{"compound": "monoclinic hafnium oxide", "system": "Ca–Sn defect pair (Ca(Hf)–Sn(Hf)), charge -1, spin 1/2, about C1 symmetry, nucleus: Hf with 7 O at 1.98 to 2.32 Å, 2.09 Å from the atom with the most spin", "method": "r2SCAN on HSE06 geometries", "remark": "this charge is never the stable one; the isotropic part lacks core polarization", "isotropic hyperfine coupling constant of ¹⁷⁷Hf [MHz]": -20.7, "¹⁷⁷Hf dipolar HFC A_dip (A∥ = A_iso + 2A_dip) [MHz]": 0.98}
{"compound": "HZO", "space_group": "Pc", "system": "F–W defect pair (F(O)–W(Hf)), polar orthorhombic phase, Hf and Zr in alternate (001) planes, charge 0, spin 3/2, on the O site with 2 Hf and 1 Zr at a mean 2.11 Å, about C1 symmetry, nucleus: Hf with 7 O at 2.04 to 2.23 Å, 3.33 Å from the atom with the most spin", "method": "PBEsol on HSE06 geometries", "remark": "hardly checked against measurements for such a metal; the isotropic part lacks core polarization", "isotropic hyperfine coupling constant of ¹⁷⁷Hf [MHz]": 6.84, "¹⁷⁷Hf dipolar HFC A_dip (A∥ = A_iso + 2A_dip) [MHz]": 0.23}
{"compound": "wurtzite aluminum nitride", "system": "Hf–Mg defect pair (Hf(Al)–Mg(Al)), charge -1, spin 1/2, about Cs symmetry, nucleus: Hf with 5 N at 2.04 to 2.92 Å, part of the defect and with the most spin", "method": "r2SCAN on HSE06 geometries", "remark": "hardly checked against measurements for such a metal; the orbital term is left out, and may be large; the isotropic part lacks core polarization", "isotropic hyperfine coupling constant of ¹⁷⁷Hf [MHz]": 94.8, "¹⁷⁷Hf dipolar HFC A_dip (A∥ = A_iso + 2A_dip) [MHz]": 24.0}
{"compound": "HfSiO4", "space_group": "I41/amd", "system": "F on O's site next to a vacancy of Hf, charge 0, spin 1/2, about C1 symmetry, nucleus: Hf with 8 O at 2.11 to 2.27 Å, 4.59 Å from the atom with the most spin", "method": "PBEsol on HSE06 geometries", "remark": "this charge is never the stable one; the isotropic part lacks core polarization", "isotropic hyperfine coupling constant of ¹⁷⁷Hf [MHz]": -1.74, "¹⁷⁷Hf dipolar HFC A_dip (A∥ = A_iso + 2A_dip) [MHz]": -0.08}